{"compound": "Ta2MoVC4", "space_group": "C2/m", "method": "r²SCAN", "shortest distance from C to its first shell of neighbours [Å]": 2.148, "longest distance from C to its first shell of neighbours [Å]": 2.226}
{"compound": "SnSi6C3", "space_group": "Cm", "method": "GGA-PBEsol", "shortest distance from C to its first shell of neighbours [Å]": 1.662, "longest distance from C to its first shell of neighbours [Å]": 1.928}
{"compound": "Si5C3Ge2", "space_group": "Cm", "method": "GGA-PBEsol", "shortest distance from C to its first shell of neighbours [Å]": 1.878, "longest distance from C to its first shell of neighbours [Å]": 1.922}
{"compound": "CaCH2O3Cl", "space_group": "C2/m", "method": "r²SCAN", "shortest distance from C to its first shell of neighbours [Å]": 1.261, "longest distance from C to its first shell of neighbours [Å]": 1.261}